Simulation summary

Mo2S2TeSe (Imm2); DFT (r2SCAN); E_form -0.65 eV/atom
Hf3Ge2 (P4/mbm); DFT (r2SCAN); E_form -0.76 eV/atom